HfRu4Si4Sr [C2/m]
functional: DFT (PBEsol)
lattice constant a: 10.30 Å
lattice constant b: 4.127 Å
lattice constant c: 8.292 Å
density: 8.049 g/cm³
mean distance to the nearest neighbour: 2.474 Å
β of the conventional cell: 113.6 °

ordered In0.75Al0.25P [Amm2], -1% uniaxial deformation along [010]
functional: DFT (PBE)
volume: 24.8 Å³ per atom